[r2SCAN+rVV10] α-quartz SiO2(0001) with 9.7 F per nm², surface O atom (bonded to 2 Si; 1.8 Å below the surface's top heavy atom; one of 7 alike): d_min(O–Si) = 1.60 Å, max. O-Si bond distance = 1.61 Å